We ran TM on a neutral Cr antisite on the Co site in Nb₂Cr₃Co (space group No. 166) (24-site supercell, all Δμ = 0 relative to the elemental phases) (remark: doubtful: it includes the strain energy of another functional's geometry) and found that its formation energy is 0.25 eV.
We ran r2SCAN on the neutral Te vacancy (site 8 of 10) in Nb₃Te₅ (space group No. 1) (tellurium-rich, 32 atoms/cell) and found that its formation energy is 3.60 eV.
When the neutral Sb vacancy (site 5 of 7) in In₃Ga₂Al₂Sb₇ (space group No. 8) (42-site supercell, all Δμ = 0 relative to the elemental phases) is calculated with HSE06 (remark: doubtful: it includes the strain energy of another functional's geometry), the formation energy is 2.84 eV.
When a neutral native Ag interstitial in PtNiAgAl₃ (space group No. 156) (24-site supercell, all Δμ = 0 relative to the elemental phases) is calculated with r2SCAN+SOC (remark: doubtful: it includes the strain energy of another functional's geometry), the formation energy is 1.70 eV.
When the neutral Ag vacancy (site 2 of 2) in MgAg₆Bi (space group No. 187) (24-site supercell, all Δμ = 0 relative to the elemental phases) is calculated with PBEsol, the formation energy is 0.51 eV.
When a neutral Rh antisite on the Zr site in Zr₄RhGa (space group No. 97) (24-site supercell, all Δμ = 0 relative to the elemental phases) is calculated with HSE06 (remark: doubtful: it includes the strain energy of another functional's geometry), the formation energy is -0.36 eV.
We ran PBEsol on the neutral Na vacancy (site 2 of 2) in Na₂MnSnSe₄ (space group No. 82) (32-site supercell, all Δμ = 0 relative to the elemental phases) and found that its formation energy is 2.26 eV.
We ran LDA on a neutral native Ga interstitial in InGa₂As₃ (space group No. 1) (36-site supercell, all Δμ = 0 relative to the elemental phases) (remark: doubtful: it includes the strain energy of another functional's geometry) and found that its formation energy is 1.84 eV.
We ran r2SCAN on the neutral Bi vacancy in BiSbTe (space group No. 62) (24-site supercell, all Δμ = 0 relative to the elemental phases) and found that its formation energy is 1.38 eV.
We ran HSE06 on a neutral H interstitial in BaPtBiO6 (space group P312) (27-atom cell, from the pure elements) (remark: doubtful: it includes the strain energy of another functional's geometry) and found that its formation energy is -2.55 eV.
When a neutral Cu antisite on the Te site in Cu₃VSe₂Te₂ (space group No. 35) (32-site supercell, all Δμ = 0 relative to the elemental phases) is calculated with PBEsol, the formation energy is 3.45 eV.
When a neutral U vacancy in U3As4 (space group I-43d) (28-atom cell, As-rich) is calculated with LDA (remark: doubtful: it includes the strain energy of another functional's geometry), the formation energy is 1.12 eV.